First-principles data

At the r2SCAN level, Rh (space group Fm-3m) (in compression along [100], other stresses relaxed) (remark: past the first instability in r2SCAN) shows a minimum Rh–Rh distance at maximum stress among atoms that are neighbors in the unstrained crystal of 2.61 Å and a largest separation of initially neighboring rhodium atoms at the highest stress reached of 2.83 Å.